Calculated properties

Task: estimate the VASP (PBEsol) result for 10^16.89 cm⁻³ P-doped ZnTe from growth at 450 °C and anion share 0.31.
Answer: log₁₀ of the free-hole density n_h in cm⁻³ 16.90, acceptor level above the valence band maximum 0.0447 eV and supersaturation Δμ -0.679 eV

Task: estimate the VASP (PBEsol with hybrid band edges) result for aluminum-doped 4H-SiC with a doping concentration of 10^19.65 cm⁻³, annealed at 1200 °C after growth at 2000 °C, an anion share of 1 and a hydrogen pressure of 10^−1 bar (remark: hydrogen from H2 or its compound with the anion, whichever gives it the lower chemical potential).
Answer: log₁₀ of the free-hole density n_h in cm⁻³ 17.24, log10 of the compensating charge density in e/cm³ 16.71, log₁₀(solubility/cm⁻³) 20.11 and supersaturation Δμ -0.343 eV

Q: What does VASP (PBEsol) give for GaSe, doped with 10^17 cm⁻³ Cd, grown at 650 °C with anion share 1?
A: The log₁₀ of the free-hole density n_h in cm⁻³ is 16.94, the log10 of the compensating charge density in e/cm³ is 15.2 and the supersaturation Δμ is -0.110 eV.

Task: estimate the VASP (PBEsol) result for 10^20.7 cm⁻³ Nb-doped WS2 from growth at 700 °C and anion share 0.7.
Answer: log₁₀ of the free-hole density n_h in cm⁻³ 20.70, log₁₀(solubility/cm⁻³) 20.61 and supersaturation Δμ 0.0595 eV

Q: What does our DFT code (r2SCAN) give for GaSb, doped with 10^20.7 cm⁻³ Be, grown at 700 °C with anion share 0.8?
A: The log₁₀ of the free-hole density n_h in cm⁻³ is 20.70 and the log₁₀(solubility/cm⁻³) is 20.58.

Task: estimate the DFT code (r2SCAN) result for aluminum-doped 4H-SiC with a doping concentration of 10^19.5 cm⁻³, grown at 1600 °C and anion share 0.7.
Answer: log₁₀ of the free-hole density n_h in cm⁻³ 18.75, log10 of the compensating charge density in e/cm³ 14 and supersaturation Δμ -0.367 eV

Task: estimate the VASP (PBEsol with hybrid band edges) result for magnesium-doped GaSb containing 40 mol% AlSb, with a dopant concentration of 10^18.6 cm⁻³, after growth in 10^−3 bar of hydrogen at 450 °C and anion share 0.5 followed by annealing at 350 °C.
Answer: log₁₀ of the free-hole density n_h in cm⁻³ 18.60, acceptor level above the valence band maximum 0.0178 eV, log10 of the compensating charge density in e/cm³ 16.08 and supersaturation Δμ 0.0752 eV

Q: What does VASP (PBEsol with hybrid band edges) give for 10^18.2 cm⁻³ As-doped ZnTe from growth at 690 °C and anion share 0.2?
A: The log₁₀ of the free-hole density n_h in cm⁻³ is 18.02, the acceptor level above the valence band maximum is 0.0495 eV and the supersaturation Δμ is -0.262 eV.

Task: estimate the VASP (PBEsol with hybrid band edges) result for GaAs, doped with 10^19 cm⁻³ Be, grown at 600 °C with anion share 0.5.
Answer: log₁₀ of the free-hole density n_h in cm⁻³ 19.00, acceptor level above the valence band maximum 0.0202 eV, log10 of the compensating charge density in e/cm³ 14.89 and supersaturation Δμ -0.196 eV

Task: estimate the HSE (25% exact exchange, 33% in cubic BN) defect energies in mass action result for BAs, doped with 10^18.1 cm⁻³ Be, grown at 900 °C with anion share 1.
Answer: log₁₀ of the free-hole density n_h in cm⁻³ 17.93 and supersaturation Δμ -0.412 eV

Q: What does our DFT code (r2SCAN) give for a solid solution of 10% Si in Ge grown at 800 °C and containing 10^20.11 Ga dopant atoms per cm³?
A: The log₁₀ of the free-hole density n_h in cm⁻³ is 20.11 and the supersaturation Δμ is -0.523 eV.

Q: What does VASP (PBEsol with hybrid band edges) give for 10^17.5 cm⁻³ Nb-doped WSe2 from growth at 1025 °C and anion share 0.7?
A: The log₁₀ of the free-hole density n_h in cm⁻³ is 17.05, the log₁₀(solubility/cm⁻³) is 20.80 and the supersaturation Δμ is -1.48 eV.

Task: estimate the VASP (PBEsol with hybrid band edges) result for Ge, doped with 10^20.35 cm⁻³ Ga, grown at 450 °C.
Answer: log₁₀ of the free-hole density n_h in cm⁻³ 20.35

Q: What does VASP (PBEsol) give for zinc-doped GaAs containing 45 mol% AlAs, with a dopant concentration of 10^19.1 cm⁻³, after growth in 10^−3 bar of hydrogen at 520 °C and anion share 0.5 followed by annealing at 350 °C?
A: The log₁₀ of the free-hole density n_h in cm⁻³ is 19.10, the acceptor level above the valence band maximum is 0.0422 eV and the supersaturation Δμ is -0.213 eV.

Q: What does VASP (PBEsol with hybrid band edges) give for 10^18.5 cm⁻³ Na-doped SnS from growth at 700 °C and anion share 1?
A: The log₁₀ of the free-hole density n_h in cm⁻³ is 19.88, the log10 of the compensating charge density in e/cm³ is 14.66, the log₁₀(solubility/cm⁻³) is 20.55 and the supersaturation Δμ is -0.599 eV.

Q: What does HSE06 defect energies with mass action give for 10^20 cm⁻³ Nb-doped MoS2 from growth at 1100 °C and anion share 0.9?
A: The log₁₀ of the free-hole density n_h in cm⁻³ is 19.01, the log₁₀(solubility/cm⁻³) is 20.69 and the supersaturation Δμ is -0.605 eV.

Task: estimate the HSE (33% exact exchange) defect energies in mass action result for GaP, doped with 10^18.3 cm⁻³ Be, grown at 900 °C with anion share 0.
Answer: log₁₀ of the free-hole density n_h in cm⁻³ 18.18

Q: What does VASP (PBEsol with hybrid band edges) give for GaAs–AlAs alloy (33% AlAs) doped with Be to 10^17.55 cm⁻³ and grown at 600 °C at anion share 0.42?
A: The log₁₀ of the free-hole density n_h in cm⁻³ is 17.48, the acceptor level above the valence band maximum is 0.0363 eV, the log10 of the compensating charge density in e/cm³ is 12.32 and the supersaturation Δμ is -0.431 eV.

Q: What does our DFT code (r2SCAN) give for As/O-codoped ZnTe (1% CdTe, N_As = 10^17.5 cm⁻³, N_O = 10^17.4 cm⁻³, T_growth = 700 °C, anion share = 0)?
A: The log₁₀ of the free-hole density n_h in cm⁻³ is 17.43 and the supersaturation Δμ is 0.632 eV.

Task: estimate the DFT code (r2SCAN) result for germanium (dopant: boron, concentration: 10^19.15 atoms/cm³, growth temperature: 475 °C).
Answer: log₁₀ of the free-hole density n_h in cm⁻³ 19.15, acceptor level above the valence band maximum 0.00697 eV, log₁₀(solubility/cm⁻³) 17.02 and supersaturation Δμ 0.408 eV

Task: estimate the VASP (PBEsol with hybrid band edges) result for GaP doped to 10^18.1 cm⁻³ with zinc, grown at 1000 °C in 10^−2 bar of hydrogen with the anion chemical potential a fraction 0 of the way from the anion-poor to the anion-rich limit, and subsequently annealed at 500 °C.
Answer: log₁₀ of the free-hole density n_h in cm⁻³ 17.98, acceptor level above the valence band maximum 0.0451 eV, log10 of the compensating charge density in e/cm³ 14.62 and supersaturation Δμ -0.424 eV

Q: What does HSE with 33% exact exchange give for CuGaSe2, doped with 10^19.4 cm⁻³ Zn, grown at 375 °C with anion share 1 and copper share 1?
A: The log₁₀ of the free-hole density n_h in cm⁻³ is 19.07, the acceptor level above the valence band maximum is 0.0408 eV and the supersaturation Δμ is -0.0210 eV.

Task: estimate the DFT code (r2SCAN) result for zinc-doped GaAs containing 50 mol% GaP, with a dopant concentration of 10^17.45 cm⁻³, after growth in 10^−1 bar of hydrogen at 550 °C and anion share 1 followed by annealing at 550 °C.
Answer: log₁₀ of the free-hole density n_h in cm⁻³ 17.40, log10 of the compensating charge density in e/cm³ 13.84, log₁₀(solubility/cm⁻³) 19.02 and supersaturation Δμ -0.515 eV

Q: What does our DFT code (r2SCAN) give for ZnSe–ZnTe alloy (50% ZnTe) doped with Li to 10^16 cm⁻³ and grown at 800 °C at anion share 0.5?
A: The log₁₀ of the free-hole density n_h in cm⁻³ is 17.07, the log10 of the compensating charge density in e/cm³ is 12.15, the log₁₀(solubility/cm⁻³) is 20.06 and the supersaturation Δμ is -1.15 eV.

Q: What does HSE (33% exact exchange) defect energies in mass action give for GaP–GaAs alloy (35% GaAs) doped with Be to 10^19.25 cm⁻³ and grown at 1000 °C at anion share 0.45?
A: The log₁₀ of the free-hole density n_h in cm⁻³ is 19.25, the log10 of the compensating charge density in e/cm³ is 16.6 and the supersaturation Δμ is -0.246 eV.

Q: What does VASP (PBEsol with hybrid band edges) give for Si, doped with 10^15.1 cm⁻³ Zn, grown at 1100 °C with 10^−2 bar of hydrogen, annealed at 675 °C?
A: The log₁₀ of the free-hole density n_h in cm⁻³ is 15.00 and the supersaturation Δμ is -0.447 eV.

Task: estimate the VASP (PBEsol with hybrid band edges) result for WSe2 with 40% WS2, doped with 10^20.6 cm⁻³ Nb, grown at 1100 °C with anion share 0.6.
Answer: log₁₀ of the free-hole density n_h in cm⁻³ 20.60, acceptor level above the valence band maximum 0.158 eV, log₁₀(solubility/cm⁻³) 20.68 and supersaturation Δμ -0.0521 eV

Task: estimate the VASP (PBEsol with hybrid band edges) result for 10^16 cm⁻³ Se-doped CuI from growth at 250 °C and anion share 0.6.
Answer: log₁₀ of the free-hole density n_h in cm⁻³ 18.59, log10 of the compensating charge density in e/cm³ 17.29, log₁₀(solubility/cm⁻³) 15.36 and supersaturation Δμ 0.0334 eV

Q: What does our DFT code (r2SCAN) give for GaP, doped with 10^18 cm⁻³ Mg, grown at 850 °C with anion share 0.7?
A: The log₁₀ of the free-hole density n_h in cm⁻³ is 17.91, the acceptor level above the valence band maximum is 0.0392 eV and the supersaturation Δμ is -0.397 eV.

Task: estimate the VASP (PBEsol with hybrid band edges) result for Ge with 50% Si, doped with 10^17.9 cm⁻³ Al, grown at 750 °C.
Answer: log₁₀ of the free-hole density n_h in cm⁻³ 17.84, acceptor level above the valence band maximum 0.0198 eV and supersaturation Δμ -0.527 eV

Q: What does our DFT code (r2SCAN) give for a crystal of CuInS2 grown at anion share 1, copper share 1 and a temperature of 950 °C, with cadmium doping of 10^19.5 per cm³?
A: The log₁₀ of the free-hole density n_h in cm⁻³ is 21.03, the log10 of the compensating charge density in e/cm³ is 18.17 and the supersaturation Δμ is -0.296 eV.

Task: estimate the VASP (PBEsol with hybrid band edges) result for AlP with 47% InP, doped with 10^16.6 cm⁻³ Be, grown at 720 °C with anion share 0.4 and 10^−1 bar of hydrogen, annealed at 550 °C.
Answer: log₁₀ of the free-hole density n_h in cm⁻³ 16.57, log10 of the compensating charge density in e/cm³ 14.59 and supersaturation Δμ -0.265 eV